Computed values

HSE06 hybrid DFT run on F on O's site in amorphous Ga-Zn oxide (Ga:Zn = 1:2), at an O site originally bonded to Ga at 1.77 Å, Zn at 1.90 Å, Zn at 1.96 Å (remark: a learned potential made the glass; not checked against measurements; one site in one model) finished: energy of reaction of ½F₂ with the oxygen vacancy of charge 0 to give a filled site of charge +1 (Fermi level at the bottom of the conduction band, negative if energetically favourable) = -3.75 eV, energy of reaction of ½F₂ with the oxygen vacancy of charge +2 to give a filled site of charge +1 (Fermi level at the bottom of the conduction band, negative if energetically favourable) = -5.33 eV
LAK on r2SCAN geometries run on a-In–Ga–Zn–O with cation ratio In:Ga:Zn = 3:2:1, O atom (bonded to 2 In and 1 Ga; 3.28 Å from the defect) at interstitial H (charge -1; as a hydroxyl; nearest metals Ga at 2.5 Å, In at 2.7 Å, In at 2.9 Å, In at 2.9 Å and In at 3.0 Å) (remark: such values missed their lab check; a learned potential made the glass; it may ionize in a larger cell; metals trap two of the electrons, and in HSE06 such forms are almost never as stable as charge +1; includes a lasting rearrangement of the glass) finished: ¹⁷O quadrupole coupling constant (C_Q) = 4.18 MHz